DFT results

PET-MAD-S 1.6 (machine-learned potential) run on In₂GaP₂Sb (space group P3m1) (remark: without LO-TO splitting) finished: highest phonon wavenumber at q = 0 (without LO–TO splitting) = 344 cm-1
LDA run on ordered Ge₀.₆₂₅Si₀.₃₇₅ (space group P3m1) (remark: without LO-TO splitting) finished: highest phonon wavenumber at q = 0 (without LO–TO splitting) = 485 cm-1
PET-OMAD-S (machine-learned potential) run on SrCaF4 (space group R-3m), +3% biaxial strain in the (0001) plane (remark: without LO-TO splitting) finished: highest phonon wavenumber at q = 0 (without LO–TO splitting) = 322 cm-1
SevenNet-l3i5 (machine-learned potential) run on α′-Ag3In (space group Pm-3m), +1.5% biaxial strain in the (110) plane (remark: without LO-TO splitting) finished: highest phonon wavenumber at q = 0 (without LO–TO splitting) = 128 cm-1